DFT results

Q: What does r²SCAN give for the Co(Ti) defect in karrooite (magnesium dititanate) (Cmcm, no. 63) (1 out of 12)?
A: The a is 3.723 angstrom, the unit cell dimension b is 9.726 angstrom, the cell parameter along the c axis is 10.02 angstrom, the doped-site bond distance d_avg, averaged over the 6 nearest neighbours is 1.983 angstrom and the volumetric strain based on volume per atom is -0.133 %.

Task: estimate the r²SCAN result for the (11-20) facet of rhombohedral PtY2Te (R3m, no. 160) (slab thickness = 12.4 Å).
Answer: calculated energy gap 0.0 eV

Q: What does r²SCAN give for a two-dimensional structure of monoclinic MoTaS3Se (Cm, no. 8) (2 monolayers)?
A: The electronic DOS in a window of about ±0.2 eV centered on the Fermi energy is 0.476 states/eV per atom.

Q: What does TPSS give for the Hf(Sc) defect in CrB-type scandium monosilicide (1 out of 14) (remark: doubtful: it includes the strain energy of another functional's geometry)?
A: The substitution energy is 0.1 eV.

Task: estimate the BEEF-vdW result for the Co(i)[0] defect in rhombohedral Co4SrO8 (R-3m, no. 166) (26-atom cell, chemical potentials of the pure elements) (remark: doubtful: it includes the strain energy of another functional's geometry).
Answer: E_form 0.4 eV

Task: estimate the HSE result for the Vac(Te)[0] defect (4-fold site) in monoclinic Sc4AsTe4 (C2/m, no. 12) (27-atom cell, chemical potentials of the pure elements) (remark: doubtful: it includes the strain energy of another functional's geometry).
Answer: E_form 3.6 eV

Task: estimate the r²SCAN result for orthorhombic Pt2BaP (Fddd, no. 70).
Answer: electronic DOS in a window of about ±0.4 eV centered on the Fermi energy 0.333 states/eV per atom

Task: estimate the PBE0-1/3 result for the P(C) defect in rhombohedral graphite (carbon) (1 out of 64).
Answer: calculated largest energy gap near the Fermi level 0.379 eV, calculated energy separation between the highest filled and lowest empty states 0.379 eV, total spin magnetic moment of the cell 1 Bohr magnetons and largest atomic spin magnetic moment 0.082 Bohr magnetons
Experimentally, undoped C (phase not stated) has a band gap of 5.5 eV (indirect).

Task: estimate the GGA-PBEsol result for Al substituting for Be in SrBeF4 (P21/c) (1 in 8).
Answer: total spin magnetic moment of the cell 1 Bohr magnetons and largest atomic spin magnetic moment 0.093 Bohr magnetons

Task: estimate the MS1 result for orthorhombic In2ZnPd4Sc (Immm, no. 71) (remark: doubtful: it includes the strain energy of another functional's geometry).
Answer: formation energy from the elements -0.7 eV per atom

Task: estimate the r²SCAN result for Cu6In2SnSb (Pmm2).
Answer: electronic DOS in a window of about ±0.4 eV centered on the Fermi energy 0.290 states/eV per atom

Q: What does r²SCAN give for the Zn(Al) defect in rhombohedral AlRh3Ca2 (R-3m, no. 166) (1 out of 4)?
A: The electronic DOS in a window of about ±0.4 eV centered on the Fermi energy is 0.631 states/eV per atom.